Computed values

ωB97M-V/SMD//B3LYP-D4 run on second transition state in the aqueous cleavage of the Si-Sb bond of SiF3-SbH2 (a cluster model of antimony-doped silicon) by HF2⁻, 3 further explicit waters, etchant at 1 mol/L, associative path; at this point: Si-F forms and H transfer finished: Wiberg bond order (WBO) of the silicon–antimony bond to the leaving group = 0.84, q_IAO(central Si) = 1.69 e, IAO atomic charge on the departing Sb atom = 0.01 e, WBI of the forming Si–F bond = 0.15
ωB97M-V/SMD//B3LYP-D4 run on SiF₃-SbH₂ dissolved in water, pre-attack state, target bond denoted by the dash finished: Wiberg bond order (WBO) of the silicon–antimony bond to the leaving group = 0.98, q_IAO(central Si) = 1.63 e, IAO atomic charge on the departing Sb atom = 0.29 e, HOMO energy level (E_HOMO) = -9.623 eV, E_LUMO (possibly a diffuse state) = 0.764 eV